Computed values

surface reaction SiF(CH3)2_ads → SiFCH3_ads + CH3_ads over Mo(110) by optB88-vdW//rev-vdW-DF2 (remark: the same calculation in rev-vdW-DF2 missed its lab check) → activation barrier relative to the adsorbed reactant 0.56 eV
the reaction H2O* → OH* + H* on Al-terminated RuAl(100) by RPBE//rev-vdW-DF2 → activation barrier relative to the adsorbed reactant 0.46 eV, ETS relative to the gas-phase reactant 0.17 eV
reaction RuCp2* → Ru(Cp)* + (Cp)* on Ru(0001) by RPBE//rev-vdW-DF2 (remark: the saddle is mainly another motion than the bond's breaking; the reactant is unbound in this method, so this means little) → activation barrier relative to the adsorbed reactant 1.25 eV
*SiHCl → *SiCl + *H over Rh(111) by optB88-vdW//rev-vdW-DF2 (remark: the same calculation in rev-vdW-DF2 missed its lab check; the saddle is mainly another motion than the bond's breaking) → activation barrier relative to the adsorbed reactant 0.19 eV
the reaction CCO* → C2* + O* on Cu(111) by r2SCAN+rVV10//rev-vdW-DF2 (remark: the same calculation in rev-vdW-DF2 missed its lab check) → activation barrier relative to the adsorbed reactant 3.01 eV
dissociation step CCN(ad) → CN(ad) + C(ad) on δ-Ni2Si(100) with nickel termination (unit cell with b < a < c) by rev-vdW-DF2 (remark: this method missed its lab check) → activation barrier relative to the adsorbed reactant 1.04 eV
the reaction CH2NC* → CHNC* + H* on Ir(111) by r2SCAN+rVV10//rev-vdW-DF2 (remark: the same calculation in rev-vdW-DF2 missed its lab check) → activation barrier relative to the adsorbed reactant 0.71 eV
SiH3Cl_ads → SiH3_ads + Cl_ads on silicon-terminated Mo3Si(110) by r2SCAN+rVV10//rev-vdW-DF2 (remark: the same calculation in rev-vdW-DF2 missed its lab check) → activation barrier relative to the adsorbed reactant 0.23 eV, ETS relative to the gas-phase reactant -1.46 eV